With PBEsol on HSE06 geometries, we obtain for interstitial Li in monoclinic HfO2 (P21/c) (charge 0, spin 1/2, about C1 symmetry, nucleus: Hf with 7 O at 2.05 to 2.26 Å and 1 Li at 2.43 Å, with the most spin) (remark: hardly checked against measurements for such a metal; this charge is never the stable one; the orbital term is left out, and may be large; the isotropic part lacks core polarization) an isotropic hyperfine coupling constant of ¹⁷⁷Hf of 4.19 MHz and a ¹⁷⁷Hf dipolar HFC A_dip (A∥ = A_iso + 2A_dip) of 7.03 MHz.